Computed values

MoC [P63/mmc], (10-10)-oriented surface, 10.0 Å slab | DFT (PBEsol) | average distance from each atom to its closest neighbor 2.133 Å | slab thickness d between the centres of the outermost atoms 8.617 Å | shortest interatomic distance 2.074 Å
ordered In0.5Ga0.5P0.5Sb0.5 [P3m1], (11-20)-oriented surface, 4.2 Å slab | DFT (PBE) (remark: doubtful: it includes the strain energy of another functional's geometry) | E_surf 0.19 J/m²
rock-salt NaF [Fm-3m], (001)-oriented surface, 7.0 Å slab | HSE06@PBE | theoretical electronic band gap 7.61 eV; vs expt.: bulk NaF (Fm-3m): band gap = 11.5 eV (approximate value)
MnP-type CrP, (001)-oriented surface, 11.8 Å slab | DFT (PBEsol) (remark: doubtful) | average distance from each atom to its closest neighbor 2.278 Å | slab thickness d between the centres of the outermost atoms 10.88 Å | shortest interatomic distance 2.255 Å
layered alpha-LiAlO2, fluorine incorporated on the oxygen sublattice (FO), -0.75% biaxial strain in the (0001) plane (cubic {111}), 1 in 14 substituted | SevenNet-0 (machine-learned potential) | substitutional energy 2.65 eV
alpha-quartz GeO2 [P3121], (0001) surface, 5.7 Å film | HSE06@PBE | theoretical electronic band gap 3.87 eV; vs expt.: bulk GeO2 (hexagonal, quartz type, P3121): band gap = 6.6 eV
ReSTe [R3m], 2D form, 2-layer | PBE+D3(BJ) | average distance from each atom to its closest neighbor 2.504 Å | z_max − z_min of the atomic positions 10.14 Å | mean layer spacing 6.602 Å
SnSi4C3Ge2 [P3m1] | DFT (PBEsol) | a 3.468 Å | cell length c 14.71 Å
Sr2ZnTeO6 [Fm-3m] | revTPSS | electron effective mass 0.23 mₑ
TaNbN [P31m] | DFT (PBE) | DOS within ~0.4 eV of EF 0.390 states/eV per atom
RuPd2NiGe2 [P-4m2], manganese incorporated on the ruthenium sublattice (MnRu), substituted fraction x = 1/4 | SevenNet-l3i5 (machine-learned potential) | substitutional energy -0.12 eV
CsLuS2 [P63/mmc] | HSE06@PBE | theoretical electronic band gap 3.08 eV
Bi5SbSe9, sheet | DFT (PBEsol) | ΔHf -0.33 eV per atom
ordered Sn0.75Si0.25S2, bismuth incorporated on the tin sublattice (BiSn) (site 2 of 2) in a sheet, substituted fraction x = 1/6 | r2SCAN+D3(BJ) (remark: doubtful: it includes the strain energy of another functional's geometry) | substitutional energy 1.53 eV
CdSb4 [P21/c], (001)-oriented surface, 13.6 Å slab | DFT (PBE) (remark: doubtful: the gap is so narrow that the bands may be crossed or inverted) | theoretical electronic band gap 0.04 eV
Al3Ga3As4Sb2 [Cm], (010)-oriented surface, 12.5 Å slab | DFT (PBE) | ionization energy 4.70 eV
L12 Ni3Fe, (111)-oriented surface, 8.2 Å slab | DFT (PBE) | average distance from each atom to its closest neighbor 2.448 Å | slab thickness d between the centres of the outermost atoms 6.069 Å | shortest interatomic distance 2.427 Å
InGaNAs [R3m], (11-20) surface, 3.7 Å film | DFT (PBE) | theoretical lowest direct bandgap 1.488 eV
InGa6As2Sb5 [R3m], neutral arsenic antisite on the antimony site (AsSb) (site 2 of 5), supercell of 42 atoms | DFT (r2SCAN) | DOS within ~0.4 eV of EF 0.041 states/eV per atom
GaSe [P63/mmc] | DFT-LDA | DOS within ~0.2 eV of EF 0.299 states/eV per atom
BiSb3Se2Te4 [Cm], (010) surface, 4.2 Å film | HSE06@PBE | conduction band minimum below the vacuum level 3.28 eV
cubic GaN, (110)-oriented surface, 8.0 Å slab | PBE0@PBE | theoretical electronic band gap 3.25 eV; vs expt.: bulk GaN (zincblende, F-43m): band gap = 3.3 eV (0 K, direct)
ordered Sn0.75Ge0.25 [P-4m2] | DFT (r2SCAN) | DOS within ~0.4 eV of EF 0.072 states/eV per atom | ΔH_mix from the Fd-3m end members Ge and Sn 40.44 meV/atom
CoNiGeSi [Pmc21], (010)-oriented surface, 5.9 Å slab | AM05 | E_vac − EF 3.93 eV
K3TaNb2O9 [Amm2], neutral potassium vacancy defect (VK) (site 1 of 2), supercell of 30 atoms | DFT (r2SCAN) (remark: doubtful: the moment doesn't fit the electron count, so bands are partly filled on this k-mesh) | theoretical largest eigenvalue gap in the neighborhood of the Fermi level 2.366 eV | theoretical E_LUMO − E_HOMO 0.000 eV
VFeCoAl [F-43m], (110)-oriented surface, 7.9 Å slab | SevenNet-l3i5 (machine-learned potential) | E_surf 2.02 J/m²
Cd2SSe [P3m1], Te substituting for Se (site 1 of 3), 1 in 9 | DFT (r2SCAN) | substitutional energy 0.57 eV
CrOCl [Pmmn], 2D form, 3-layer | r2SCAN+rVV10 | cleaving energy 0.25 J/m²
Pd2GaSb, slab model of the (100) surface, thickness t ≈ 7 Å (ordered-cell indices), As substitution at the outermost Sb sites | DFT (PBEsol) | theoretical electronic band gap 0.00 eV
YN [Fm-3m], (001)-oriented surface, 9.6 Å slab | DFT-LDA | conduction band minimum below the vacuum level 3.33 eV
rock-salt MgSe [Fm-3m], (001)-oriented surface, 8.2 Å slab | DFT (PBE) | ionization energy 5.51 eV
orthorhombic NiGe [Pnma], (100)-oriented surface, 7.9 Å slab | DFT-LDA | average distance from each atom to its closest neighbor 2.326 Å | slab thickness d between the centres of the outermost atoms 7.120 Å | shortest interatomic distance 2.292 Å